Calculated properties

With B2GP-PLYP-D3(BJ)//ωB97X-D3(BJ), we obtain for the gas-phase ion-pair dissociation e⁻ + ZnCl2(C2H4) → ZnCl(C2H4)⁺ + Cl⁻ + e⁻ (remark: not checked against measurements) a thermochemical reaction threshold ΔE(0 K) of 7.47 eV.
Calculations on a Zn atom (neighbours O at 1.95, 1.97, 1.99 and 2.10 Å; nearest metal Zn at 3.11 Å; 4.13 Å from the defect) at interstitial H (charge 0; as H on metal; nearest metals Zn at 1.8 Å, Ga at 2.4 Å, Ga at 2.6 Å, Ga at 3.1 Å and Ga at 3.3 Å) in amorphous multicomponent oxide with In, Ga and Zn cations in a mole ratio of 1:3:2 with HSE06 on r2SCAN geometries (remark: a learned potential made the glass; the isotropic part lacks core polarization; this form is never the stable one in HSE06) yield an isotropic ⁶⁷Zn hyperfine coupling constant of 0.1 MHz, a principal ⁶⁷Zn hyperfine coupling constant of smallest magnitude of -0.2 MHz, an intermediate-magnitude ⁶⁷Zn A-tensor principal component of -0.8 MHz and a ⁶⁷Zn hyperfine tensor eigenvalue of greatest magnitude of 1.2 MHz.
Calculations on the gas-phase reaction Zr(MeCp)2Me(OMe) + H2O → Zr(MeCp)2(OH)(OMe) + CH4 with CCSD(T)//PBE0-D3(BJ) (remark: not checked against measurements) yield an enthalpy change of the reaction at 298 K of -140.6 kJ/mol.
Calculations on H2O adsorbed on a full inhibitor layer of ethanethiol (bound by EtSH → C2H5S* + ½ H2; 6.3 per nm²) on bare Ru(0001) (1.57 nm² cell) with RPBE//r2SCAN+rVV10 (remark: r2SCAN+rVV10 missed its lab check on layers' densities and losses) yield a non-dissociative adsorption energy (negative if bound) of 0.55 eV.